First-principles data

Calculations on NaBBr4 (Cmcm) with DFT (PBEsol) yield an average electron effective mass of 0.39 mₑ.

Calculations on MgZn4Se4Te (R3m) with DFT (r2SCAN) yield an average electron effective mass of 0.13 mₑ.

With DFT (PBEsol), we obtain for wolframite indium tantalate (P2/c) ((010) plane strained biaxially by +2%) an average electron effective mass of 1.02 mₑ.

With DFT (r2SCAN), we obtain for Mn₂GeSe₄ (I4̄2m) (-1.6% uniaxial deformation along [001]) (remark: doubtful: it relaxed to a cell whose proportions differ from the given one's by over 8%) an average electron effective mass of 0.90 mₑ.

Calculations on Ag3AlGa2S6 (P31c) with rSCAN yield an average electron effective mass of 0.38 mₑ.

With hybrid DFT (HSE06), we obtain for Ca₂SnSiP₄ (I4̄) (at the lattice parameters of Cd₂SnSiP₄) an average electron effective mass of 0.67 mₑ.

Calculations on BaSrZr2O6 (I-42m) with DFT (PBEsol) yield an average electron effective mass of 0.70 mₑ.

With DFT (PBEsol), we obtain for CsNaTa₂O₆ (Amm2) an average electron effective mass of 0.46 mₑ.

Calculations on ordered MgS₀.₁₂₅Se₀.₈₇₅ (P3m1) ((0001) plane strained biaxially by -1.5%) with DFT (r2SCAN) yield an average electron effective mass of 0.23 mₑ.

With PBEsol+D3, we obtain for C₈H₆N₂O₂Se₄ (P1̄) (at 1.5 GPa) (remark: doubtful) an average electron effective mass of 0.46 mₑ.

Calculations on Mg₃ZnHg₂S₄Se₂ (P1) with DFT (r2SCAN) yield an average electron effective mass of 0.21 mₑ.

With SCAN+rVV10, we obtain for C₁₀H₂₄Cu₂N₄O₈ (P1̄) (at 0.5 GPa) (remark: not the ground state; doubtful) an average electron effective mass of 5.15 mₑ.

With mTASK, we obtain for C₆H₄ClNO (P2₁) ((100) plane strained biaxially by +2%) (remark: doubtful) an average electron effective mass of 5.07 mₑ.

Calculations on In₃Al₂P₄Sb (R3m) with DFT (r2SCAN) yield an average electron effective mass of 0.12 mₑ.

With r²SCAN+D4, we obtain for C₁₆H₄Br₄N₄ (P1̄) ((100) plane strained biaxially by +3.6%) an average electron effective mass of 2.66 mₑ.

With DFT (r2SCAN), we obtain for PbCd₃S₂Se₂ (R3m) an average electron effective mass of 0.24 mₑ.

Calculations on Li₄CdN₂ (C2/m) ((0001) plane strained biaxially by -2.4%) with r²SCAN+D4 (remark: doubtful) yield an average electron effective mass of 0.61 mₑ.

Calculations on otavite (CdCO3) (R-3c) with DFT (PBEsol) yield an average electron effective mass of 0.58 mₑ.

Calculations on H3Se2 (P1) (at 1 GPa) with TASK yield an average electron effective mass of 0.52 mₑ.

With r²SCAN+D3(BJ), we obtain for C₅H₄N₂O₂ (P2₁/m) (remark: doubtful) an average electron effective mass of 2.94 mₑ.

With mTASK, we obtain for Cs2InH5 (P4/mmm) (+2% uniaxial strain along [110]) (remark: doubtful: the differences between the cells may be largely numerical noise or rounding) an average electron effective mass of 0.59 mₑ.

With rVV10, we obtain for C4H6Cl10Ge4 (P-1) an average electron effective mass of 1.56 mₑ.

With r²SCAN+D3(BJ), we obtain for La₆MoO₁₂ (R3̄) (remark: doubtful) an average electron effective mass of 5.57 mₑ.

Calculations on BaRhO₆I (P312) (at 15 GPa) with DFT (r2SCAN) (remark: doubtful: two programs disagree under PBEsol) yield an average electron effective mass of 1.21 mₑ.